Within r²SCAN, K2Na2H4SeS3 [Cm] (+4.5% shear strain between [100] and [010]) is found to have a mean distance to the closest neighbouring atom of 1.854 Å, a smallest first-neighbour distance of hydrogen of 1.344 Å and a distance from H to its farthest first-shell neighbor of 1.468 Å. AlSn [P6̄m2] (-4.5% [0001] uniaxial strain, lateral dimensions fixed) was studied in GGA-PBE, where its mean distance to the closest neighbouring atom equals 2.904 Å, its smallest first-neighbour distance of aluminum equals 2.904 Å and its distance from Al to its farthest first-shell neighbor equals 3.074 Å. Within rev-vdW-DF2, F₂OSn₂ [C2/m] (-2.25% [001] uniaxial strain, lateral dimensions fixed) is found to have a mean distance to the closest neighbouring atom of 2.132 Å, a smallest first-neighbour distance of oxygen of 2.072 Å and a distance from O to its farthest first-shell neighbor of 2.123 Å. Within r²SCAN, gallium-II [I4̄3d] (+1.6% [111] uniaxial strain, lateral dimensions fixed) is found to have a mean distance to the closest neighbouring atom of 2.798 Å, a smallest first-neighbour distance of gallium of 2.798 Å and a distance from Ga to its farthest first-shell neighbor of 2.820 Å.